Relaxed structures from a DFT study of randomly placed Y atoms on Al sites in Al3Y (P63/mmc); 6.2 per 100 lattice sites, or 8% of the Al sites

They can include metastable forms, forms that only their symmetry keeps from distorting, and reference structures, such as a clean host or a free molecule. Many lattices were held, and may come from another functional. Learned potentials proposed many of the starting structures, and made any amorphous part.

A periodic cell (132 Al and 60 Y atoms), relaxed in PBEsol with the lattice free:
192
Lattice="6.3017 10.8119 9.4748 6.337 -10.8162 9.4538 12.5988 -0.0288 -9.4358" pbc="T T T"
Al 14.065 -0.817 -5.916
Al 11.338 -0.661 -5.87
Al 12.692 1.739 -5.86
Y 9.328 -1.79 -3.772
Al 14.368 -4.551 -3.559
Y 12.522 -1.954 -3.534
Y 15.756 -1.708 -3.478
Al 11.122 0.815 -3.503
Al 13.972 0.783 -3.538
Al 7.689 0.932 -3.529
Al 15.821 3.672 -3.476
Y 12.654 3.564 -3.316
Al 17.155 -6.21 -1.168
Al 15.754 -3.786 -1.199
Al 9.448 -3.713 -1.164
Y 7.984 -0.919 -1.16
Al 4.846 -0.817 -1.226
Al 13.884 -0.832 -1.161
Al 17.564 -0.827 -1.18
Al 12.528 1.513 -1.182
Y 15.752 1.729 -1.153
Al 10.761 4.633 -1.157
Al 15.859 7.05 -1.191
Al 14.371 -6.224 -1.126
Al 11.084 -0.863 -1.111
Al 6.267 1.623 -1.137
Y 9.445 1.933 -1.123
Al 17.217 4.547 -1.146
Al 14.443 4.572 -1.138
Y 12.591 -3.711 -0.971
Y 18.981 -7.311 0.979
Y 15.619 -1.672 1.014
Al 8.018 -4.603 1.138
Al 17.278 -4.58 1.111
Y 6.311 -1.905 1.134
Y 3.051 -1.776 1.101
Al 4.886 0.805 1.136
Y 12.567 3.474 1.144
Y 12.549 -7.191 1.193
Al 15.742 -6.955 1.237
Al 10.764 -4.692 1.216
Al 14.377 -4.609 1.185
Al 1.465 0.825 1.22
Al 7.746 0.831 1.246
Al 11.152 0.787 1.21
Al 13.959 0.815 1.19
Al 17.549 0.798 1.208
Y 6.285 3.631 1.175
Y 18.938 3.622 1.18
Al 15.737 3.794 1.179
Al 17.147 6.175 1.155
Y 10.997 6.433 1.245
Y 14.158 6.477 1.182
Al 18.951 9.203 1.15
Al 17.667 -10.015 1.273
Y 18.862 -1.983 1.264
Al 12.611 -1.589 1.263
Al 9.421 3.813 1.275
Y 9.632 -1.856 1.487
Y 15.943 9.125 1.495
Y 18.923 7.117 3.352
Y 15.719 -9.073 3.505
Al 8.015 -6.295 3.531
Al 3.176 -3.699 3.478
Y 6.409 -3.664 3.509
Y 12.473 -3.655 3.51
Y 15.853 -3.514 3.473
Al 14.053 -0.797 3.542
Al 20.34 -0.72 3.513
Al 6.31 1.571 3.503
Al 18.92 1.695 3.514
Y 15.74 1.812 3.501
Al 17.154 4.539 3.511
Al 12.591 -9.124 3.579
Al 20.659 -6.369 3.57
Al 10.842 -6.295 3.568
Y 17.476 -6.319 3.556
Al 14.319 -6.238 3.585
Al 9.437 -3.939 3.614
Al 4.869 -0.863 3.551
Al 7.677 -0.812 3.629
Al 17.506 -0.749 3.599
Al 12.632 1.634 3.625
Y 3.228 1.747 3.603
Y 9.467 1.74 3.617
Al 4.562 4.503 3.571
Al 8 4.54 3.566
Al 10.858 4.538 3.606
Al 14.293 4.547 3.564
Al 20.717 4.579 3.599
Al 15.785 6.882 3.614
Al 13.888 10.1 3.583
Al 11.323 -0.761 3.656
Al 9.341 6.942 3.655
Y 19.166 -3.56 3.931
Y 12.579 7.23 3.94
Y 22.16 -2.001 5.704
Y 4.813 -4.47 5.828
Al 15.664 -7.067 5.92
Al 9.456 -7.037 5.909
Al 20.893 -4.792 5.926
Al 17.001 -4.67 5.921
Al 8.047 -4.648 5.9
Al 10.844 -4.631 5.934
Al 14.24 -4.529 5.919
Y 9.495 -1.82 5.863
Al 12.648 -1.693 5.918
Y 15.839 -1.722 5.887
Al 6.319 -1.648 5.912
Al 7.712 0.75 5.947
Al 4.967 0.76 5.935
Al 14.051 0.831 5.904
Al 17.55 0.933 5.879
Y 20.663 1.037 5.929
Y 6.299 3.527 5.907
Al 9.401 3.73 5.901
Al 15.786 3.757 5.875
Al 7.968 6.139 5.909
Al 10.679 6.115 5.941
Al 17.178 6.202 5.927
Y 9.39 9.012 5.915
Al 12.54 9.35 5.938
Al 11.199 -9.95 5.979
Y 6.363 -7.306 5.972
Y 12.549 -7.166 5.955
Al 18.924 -1.399 6.001
Al 11.258 0.78 5.973
Y 12.6 3.626 5.991
Y 18.875 3.727 5.975
Al 22.095 3.775 5.954
Al 4.651 6.131 5.958
Al 14.47 6.121 5.963
Y 18.889 -3.77 7.88
Y 12.527 7.024 8.011
Y 6.411 -3.668 8.231
Al 8.043 4.562 8.241
Al 10.796 4.575 8.248
Al 6.307 -9.319 8.255
Y 9.424 -9.016 8.267
Al 8.134 -6.21 8.269
Al 10.846 -6.248 8.289
Al 14.338 -6.172 8.288
Al 9.463 -3.799 8.267
Y 12.479 -3.718 8.333
Al 15.698 -3.74 8.26
Y 14.263 -0.981 8.332
Al 7.79 -0.859 8.266
Al 11.215 -0.856 8.256
Al 23.763 -0.896 8.287
Al 6.347 1.607 8.309
Al 12.659 1.578 8.257
Al 18.942 1.578 8.329
Y 9.497 1.779 8.28
Y 15.818 1.887 8.281
Al 14.386 4.594 8.285
Al 17.122 4.617 8.317
Al 9.434 6.998 8.252
Y 6.381 7.178 8.307
Al 7.667 9.986 8.256
Y 20.597 -1.089 8.417
Al 17.466 -0.906 8.36
Y 22.184 1.869 8.567
Al 7.712 0.764 10.581
Al 11.279 0.765 10.557
Al 17.506 0.781 10.624
Y 12.596 3.585 10.553
Al 9.498 3.853 10.598
Al 8.154 6.19 10.611
Al 10.898 6.231 10.562
Al 9.474 -7.079 10.667
Al 10.824 -4.668 10.655
Al 8.01 -4.645 10.685
Al 14.321 -4.564 10.687
Y 9.556 -1.84 10.687
Al 12.608 -1.664 10.71
Al 14.039 0.848 10.698
Al 20.256 0.813 10.736
Al 15.707 3.756 10.679
Al 18.869 -1.705 10.779
Y 15.665 -1.723 10.978
Y 9.557 1.845 12.783
Al 10.932 4.574 12.926
Al 9.518 -3.974 12.965
Y 12.556 -3.629 13.044
Al 11.244 -0.745 12.974
Al 12.625 1.643 12.979
Al 13.94 -0.771 13.128
Al 17.535 -0.737 13.1
Y 15.754 1.767 13.052
Al 12.601 -1.628 15.396
Al 11.177 0.787 15.383
Al 13.985 0.793 15.387

A periodic cell (132 Al and 60 Y atoms), relaxed in PBEsol with the lattice free:
192
Lattice="-9.4235 5.4032 9.4786 -6.2481 10.8283 -9.455 -12.5757 -10.8645 -4.7154" pbc="T T T"
Al -17.464 0.75 -12.858
Al -17.358 -0.9 -10.588
Al -18.821 1.52 -10.631
Y -21.978 1.737 -10.562
Y -15.644 1.796 -10.564
Al -14.286 4.645 -10.573
Al -17.475 0.711 -8.352
Al -20.188 0.732 -8.298
Al -13.828 0.741 -8.296
Al -11.117 0.786 -8.252
Y -18.822 3.588 -8.339
Y -12.538 3.592 -8.32
Al -21.937 3.826 -8.315
Al -9.39 3.801 -8.254
Al -15.693 3.878 -8.342
Al -17.081 6.231 -8.279
Al -7.982 6.231 -8.319
Y -6.169 8.9 -8.283
Y -9.526 9.011 -8.252
Al -14.275 -4.554 -8.191
Al -18.807 -1.727 -8.188
Al -12.501 -1.633 -8.211
Al -14.321 6.215 -8.234
Al -10.756 6.177 -8.223
Y -15.611 -1.75 -8.117
Y -15.655 1.767 -6.269
Y -21.958 1.821 -6.053
Al -20.16 -0.765 -5.974
Al -18.788 1.673 -5.952
Al -23.23 4.63 -5.981
Al -20.516 4.638 -5.987
Al -17.119 4.596 -5.993
Al -14.254 4.595 -5.982
Al -15.723 -3.842 -5.876
Al -17.419 -0.847 -5.93
Al -13.915 -0.767 -5.867
Al -11.164 -0.79 -5.886
Al -12.556 1.64 -5.918
Y -9.438 1.771 -5.911
Al -7.974 4.504 -5.902
Al -10.801 4.579 -5.909
Al -15.704 6.986 -5.887
Al -9.416 7.027 -5.914
Al -21.933 7.054 -5.905
Y -18.809 7.239 -5.936
Y -12.553 7.221 -5.947
Al -13.919 10.031 -5.9
Al -11.181 10.026 -5.907
Al -7.668 9.975 -5.893
Y -12.588 -3.589 -5.776
Y -6.364 7.124 -5.845
Al -14.385 -6.203 -5.742
Y -18.842 -3.642 -5.649
Y -24.922 3.708 -3.774
Al -16.981 -4.733 -3.564
Y -15.613 -1.977 -3.563
Al -18.769 -1.601 -3.569
Al -7.711 0.736 -3.551
Al -23.628 0.841 -3.648
Al -11.2 0.805 -3.582
Al -20.271 0.915 -3.647
Al -14.049 0.864 -3.568
Y -15.669 3.557 -3.581
Y -18.955 3.741 -3.603
Al -21.916 3.786 -3.592
Al -9.386 3.758 -3.566
Al -20.52 6.244 -3.551
Al -14.332 6.224 -3.609
Al -10.8 6.233 -3.611
Y -15.721 9.046 -3.578
Y -9.474 9.117 -3.557
Al -12.565 9.224 -3.606
Al -17.538 11.578 -3.573
Al -11.189 11.624 -3.561
Y -12.566 -7.288 -3.468
Al -15.686 -7.135 -3.466
Al -14.285 -4.703 -3.483
Al -10.778 -4.648 -3.532
Al -7.979 -4.577 -3.462
Y -9.489 -1.804 -3.548
Al -12.578 -1.561 -3.525
Y -17.218 0.844 -3.519
Y -12.436 3.648 -3.538
Al -23.271 6.209 -3.463
Al -17.134 6.233 -3.538
Y -7.802 6.302 -3.489
Al -4.612 6.3 -3.455
Al -18.861 9.183 -3.536
Al -13.896 11.616 -3.547
Al -9.414 -7.054 -3.417
Al -6.364 -1.747 -3.442
Y -6.245 3.455 -3.402
Al -3.166 3.932 -3.357
Al -4.96 0.693 -3.34
Y -21.903 8.969 -3.32
Y -18.734 -3.841 -1.403
Y -12.584 7.201 -1.402
Y -15.76 12.517 -1.398
Al -12.538 1.5 -1.264
Y -9.468 1.734 -1.263
Y -25.169 1.756 -1.264
Al -10.765 4.63 -1.265
Al -14.316 15.342 -1.29
Al -17.06 -6.311 -1.182
Al -14.285 -6.287 -1.169
Al -10.8 -6.204 -1.181
Al -15.683 -3.898 -1.179
Al -9.424 -3.797 -1.172
Y -12.57 -3.618 -1.216
Al -17.277 -0.975 -1.181
Al -11.119 -0.862 -1.168
Al -7.741 -0.858 -1.169
Al -13.923 -0.818 -1.235
Al -14.343 4.69 -1.215
Al -9.458 7.007 -1.178
Al -15.728 7.054 -1.212
Al -17.468 9.985 -1.194
Al -13.966 10.008 -1.209
Al -11.178 10.053 -1.232
Al -12.577 12.452 -1.248
Y -20.224 -0.757 -1.112
Al -4.966 -0.834 -1.069
Al -6.356 1.531 -1.12
Y -3.196 1.812 -1.093
Y -21.91 1.892 -1.143
Al -18.756 1.883 -1.129
Al -23.369 4.535 -1.15
Al -8.029 4.537 -1.094
Al -20.536 4.584 -1.114
Al -17.168 4.594 -1.131
Al -4.568 4.643 -1.135
Al -21.95 6.946 -1.118
Y -18.864 7.225 -1.144
Al -20.204 10.006 -1.124
Al -18.848 12.346 -1.11
Y -6.281 -3.641 -1.029
Al -23.524 -0.842 -1.011
Y -15.588 1.777 -0.857
Y -12.603 3.474 0.873
Y -9.248 9.113 0.931
Y -15.465 -1.846 1.066
Al -17.612 0.695 1.135
Al -9.453 3.623 1.094
Al -14.17 6.287 1.125
Al -11.007 6.279 1.062
Al -14.04 11.659 1.058
Al -17.087 -4.588 1.199
Al -14.277 -4.63 1.157
Y -18.902 -2.052 1.239
Y -9.414 -1.812 1.221
Al -12.47 -1.662 1.154
Al -6.34 -1.579 1.217
Al -13.813 0.709 1.21
Al -1.452 0.741 1.25
Al -11.091 0.79 1.165
Al -7.726 0.809 1.178
Al -4.918 0.806 1.227
Y -6.244 3.587 1.173
Al -15.724 3.93 1.182
Al -8.197 6.072 1.244
Al -17.095 6.258 1.2
Y -15.783 9.027 1.152
Al -20.564 -4.649 1.306
Y -18.841 3.641 1.307
Y -12.482 9.06 1.303
Al -20.343 0.782 1.409
Y -22.169 -1.819 1.611
Al -11.214 -0.781 3.529
Al -6.295 1.618 3.545
Y -15.784 1.803 3.451
Y -10.982 4.544 3.478
Al -7.955 4.496 3.547
Y -17.223 -1.022 3.623
Al -13.988 -0.791 3.58
Al -18.872 1.578 3.57
Al -12.582 1.71 3.552
Y -9.383 1.698 3.604
Y -14.195 4.487 3.623
Al -17.179 4.584 3.606
Al -15.781 7.067 3.558
Al -20.256 -0.875 3.728
Y -9.507 7.291 3.653
Al -14.071 9.999 3.714
Al -22.015 -3.96 3.761
Y -18.918 -3.863 3.831
Y -12.753 7.324 3.936
Al -14.062 0.809 5.946
Y -6.198 3.614 5.895
Al -9.38 3.809 5.866
Al -10.871 6.158 6.11
Y -12.599 3.524 6.215
Al -10.862 4.571 8.35

A periodic cell (132 Al and 60 Y atoms), relaxed in PBEsol with the lattice free:
192
Lattice="0.0141 0.0183 -14.0976 -12.5204 -10.9401 0.0279 -12.5428 10.9663 -0.0013" pbc="T T T"
Y -9.434 -1.867 -13.086
Al -6.254 -1.566 -12.986
Al -17.061 6.202 -13.005
Al -9.419 -7.066 -12.867
Al -15.688 -6.945 -12.907
Al -10.783 -4.658 -12.874
Al -8.044 -4.701 -12.93
Al -17.062 -4.57 -12.921
Al -14.292 -4.583 -12.861
Y -21.899 -1.809 -12.923
Y -15.612 -1.79 -12.907
Al -18.746 -1.65 -12.908
Al -12.52 -1.567 -12.874
Al -20.125 0.749 -12.889
Al -17.356 0.774 -12.909
Al -13.913 0.822 -12.912
Al -11.148 0.793 -12.88
Al -4.897 0.833 -12.923
Al -1.288 0.78 -12.933
Al -7.656 0.871 -12.868
Y -18.865 3.589 -12.887
Y -6.293 3.725 -12.898
Al -15.656 3.794 -12.884
Al -9.415 3.986 -12.884
Al -10.821 6.327 -12.938
Al -8.032 6.346 -12.902
Al -12.485 9.411 -12.937
Y -12.573 -7.276 -12.836
Al -23.595 0.835 -12.838
Al -14.249 6.317 -12.845
Y -3.082 -1.743 -12.749
Y -12.465 3.59 -12.744
Y -6.213 -3.687 -10.783
Y -3.01 1.899 -10.806
Al -18.702 1.507 -10.65
Al -17.03 4.659 -10.694
Y -12.568 7.433 -10.712
Al -12.435 -9.364 -10.608
Al -17.044 -6.202 -10.618
Al -14.314 -6.177 -10.595
Al -10.743 -6.203 -10.634
Al -8.021 -6.19 -10.585
Al -15.663 -3.795 -10.579
Al -9.362 -3.763 -10.559
Y -18.776 -3.631 -10.594
Y -12.53 -3.621 -10.586
Al -17.328 -0.856 -10.597
Al -23.59 -0.79 -10.589
Al -20.126 -0.846 -10.624
Al -13.888 -0.818 -10.584
Al -11.064 -0.824 -10.571
Al -12.512 1.558 -10.561
Al -6.263 1.676 -10.624
Y -15.612 1.795 -10.593
Y -21.824 1.87 -10.579
Y -9.46 2.01 -10.588
Al -10.815 4.772 -10.583
Al -8.065 4.788 -10.599
Al -15.644 7.12 -10.559
Al -9.419 7.213 -10.613
Y -7.866 -0.891 -10.51
Al -4.848 -0.816 -10.532
Al -1.312 -0.764 -10.548
Al -14.274 4.704 -10.477
Y -12.489 -7.293 -8.514
Y -18.873 3.452 -8.503
Y -6.388 3.816 -8.43
Al -15.619 -7.123 -8.285
Al -9.369 -7.037 -8.296
Al -14.261 -4.661 -8.271
Al -10.728 -4.655 -8.293
Al -17.059 -4.59 -8.26
Y -15.599 -1.809 -8.281
Y -21.804 -1.693 -8.276
Al -18.711 -1.662 -8.267
Al -12.506 -1.568 -8.29
Al -20.048 0.721 -8.328
Al -17.302 0.773 -8.269
Al -13.921 0.795 -8.254
Al -11.124 0.787 -8.268
Al -23.607 0.852 -8.328
Al -15.686 3.771 -8.26
Al -8.035 6.392 -8.256
Al -7.897 -4.6 -8.211
Al -1.367 0.85 -8.235
Al -7.649 0.927 -8.2
Y -4.607 1.076 -8.212
Y -12.541 3.526 -8.226
Al -9.42 3.969 -8.228
Al -14.238 6.322 -8.176
Y -17.287 6.378 -8.202
Y -11.122 6.505 -8.211
Al -12.449 9.38 -8.218
Y -2.967 -1.817 -8.111
Al -6.165 -1.632 -8.114
Y -9.439 -1.836 -8.033
Y -12.468 -3.49 -6.089
Y -21.705 1.779 -6.146
Al -12.387 -9.183 -6.023
Al -14.098 -6.337 -6
Y -9.538 1.913 -6.023
Al -7.946 -6.313 -5.923
Al -9.399 -3.924 -5.874
Al -15.658 -3.745 -5.944
Y -18.813 -3.53 -5.866
Al -23.489 -0.81 -5.938
Al -20.141 -0.809 -5.872
Al -17.352 -0.831 -5.909
Al -13.925 -0.839 -5.89
Al -7.673 -0.672 -5.869
Al -18.708 1.59 -5.907
Al -12.548 1.565 -5.895
Y -15.582 1.696 -5.881
Al -6.289 1.84 -5.858
Y -17.419 4.435 -5.855
Al -14.378 4.647 -5.934
Al -10.748 4.73 -5.852
Al -7.915 4.655 -5.877
Al -9.37 7.156 -5.866
Y -11.023 -6.463 -5.804
Y -17.124 -6.383 -5.843
Al -11.126 -0.77 -5.837
Al -4.918 -0.67 -5.796
Al -1.167 -0.671 -5.771
Al -15.737 7.074 -5.785
Y -12.576 7.407 -5.684
Y -6.392 -3.455 -5.587
Y -2.916 1.764 -5.607
Y -3.089 -1.659 -3.665
Y -12.484 3.579 -3.691
Y -14.05 -4.561 -3.597
Y -23.406 1.01 -3.604
Al -14.317 6.239 -3.609
Al -8.13 -4.816 -3.542
Y -9.41 -1.967 -3.481
Y -15.708 -1.689 -3.491
Al -12.547 -1.653 -3.504
Al -18.779 -1.615 -3.48
Al -20.224 0.765 -3.496
Al -17.436 0.824 -3.517
Al -13.9 0.805 -3.499
Al -11.135 0.791 -3.502
Y -8.004 1.036 -3.485
Al -15.71 3.747 -3.516
Al -9.391 3.865 -3.528
Al -10.805 6.265 -3.473
Al -8.019 6.276 -3.541
Al -12.479 9.386 -3.453
Al -9.473 -7.202 -3.385
Al -10.909 -4.688 -3.409
Al -17.089 -4.571 -3.439
Y -21.849 -1.935 -3.445
Al -6.271 -1.446 -3.432
Al -4.916 0.955 -3.405
Al -17.114 6.147 -3.435
Al -15.704 -7.094 -3.313
Al -1.342 0.803 -3.315
Y -18.94 3.533 -3.347
Y -6.267 3.762 -3.285
Y -12.655 -7.373 -3.183
Al -9.451 -3.958 -1.165
Y -6.418 -3.689 -1.194
Al -11.154 -0.752 -1.173
Al -7.649 -0.775 -1.16
Al -12.561 1.692 -1.15
Y -14.101 4.619 -1.161
Al -10.872 4.672 -1.156
Y -15.695 7.415 -1.184
Y -12.403 7.423 -1.152
Al -8.063 -6.324 -1.113
Al -17.076 -6.207 -1.05
Al -15.698 -3.76 -1.145
Y -18.869 -3.631 -1.126
Al -23.61 -0.774 -1.116
Al -20.176 -0.83 -1.133
Al -17.405 -0.842 -1.123
Al -13.912 -0.772 -1.147
Al -4.798 -0.782 -1.126
Al -1.458 -0.84 -1.118
Al -18.784 1.558 -1.115
Al -6.267 1.648 -1.069
Y -15.721 1.724 -1.14
Al -17.153 4.59 -1.131
Al -8.076 4.699 -1.111
Al -9.422 7.071 -1.14
Al -12.458 -9.363 -1.028
Al -10.844 -6.32 -1.022
Al -14.312 -6.185 -1.049
Y -12.502 -3.567 -0.972
Y -9.46 1.901 -0.951
Y -3.102 1.892 -1.038
Y -21.846 1.836 -0.947
